DFT results

We ran HSE06 on r2SCAN geometries on an O atom (bonded to 2 In and 1 Ga at 1.89 to 2.16 Å) in amorphous InGaZnO4 of low density (5.53 g/cm³) (defect-free, quenched sample 7) (remark: such values missed their lab check; a learned potential made the glass) and found that its quadrupole coupling C_Q of ¹⁷O is 5.73 MHz.
When an O atom (bonded to 1 In and 2 Ga; 3.80 Å from the defect) at an O vacancy holding one H (charge -1; as H on metal; the missing O was bonded to 1 In, 1 Ga and 1 Zn; nearest metals In at 2.2 Å, In at 2.6 Å, Ga at 3.3 Å, Zn at 3.6 Å and Ga at 3.8 Å) in non-crystalline In–Ga–Zn oxide with [In]:[Ga]:[Zn] = 2:1:1 is calculated with LAK on r2SCAN geometries (remark: such values missed their lab check; a learned potential made the glass; it may ionize in a larger cell; metals trap two of the electrons, and in HSE06 such forms are almost never as stable as charge +1; includes a lasting rearrangement of the glass), the quadrupole coupling C_Q of ¹⁷O is 5.46 MHz.
We ran HSE06 on r2SCAN geometries on an O atom (bonded to 2 In and 1 Ga at 1.83 to 2.13 Å) (the higher in coupling of 2 such) in non-crystalline In–Ga–Zn oxide with [In]:[Ga]:[Zn] = 10:1:1 (melt-quench model no. 1, without defects) (remark: such values missed their lab check; a learned potential made the glass) and found that its quadrupole coupling C_Q of ¹⁷O is 4.93 MHz.
We ran HSE06 on r2SCAN geometries on an O atom (bonded to 1 In and 3 Zn; 2.92 Å from the defect) at an O vacancy (charge 0; the missing O was bonded to 4 Zn; nearest metals Zn at 1.5 Å, Zn at 1.8 Å, Zn at 1.9 Å, Zn at 3.2 Å and Zn at 3.3 Å) in non-crystalline In–Ga–Zn oxide with [In]:[Ga]:[Zn] = 1:1:4 (remark: such values missed their lab check; a learned potential made the glass) and found that its quadrupole coupling C_Q of ¹⁷O is 4.35 MHz.
When an O atom (bonded to 2 In and 2 Zn; to 2 In and 1 Zn without the defect; 3.27 Å from the defect) at an O vacancy (charge +2; the missing O was bonded to 1 In, 1 Ga and 2 Zn; nearest metals Zn at 2.4 Å, In at 2.4 Å, Zn at 2.6 Å, Ga at 2.8 Å and Ga at 3.6 Å) in non-crystalline In–Ga–Zn oxide with [In]:[Ga]:[Zn] = 1:1:2 is calculated with r²SCAN (remark: such values missed their lab check; a learned potential made the glass; includes a lasting rearrangement of the glass), the quadrupole coupling C_Q of ¹⁷O is 3.68 MHz and the field-gradient asymmetry η is 0.46.
When an O atom (bonded to 4 In; 2.96 Å from the defect) at interstitial H (charge -1; as H on metal; nearest metals In at 1.8 Å, Ga at 2.3 Å, Ga at 2.9 Å, In at 3.0 Å and Ga at 3.2 Å) in amorphous In-Ga-O with In:Ga = 1:1 is calculated with LAK on r2SCAN geometries (remark: such values missed their lab check; a learned potential made the glass; usually not the lowest form at this charge), the quadrupole coupling C_Q of ¹⁷O is -3.31 MHz.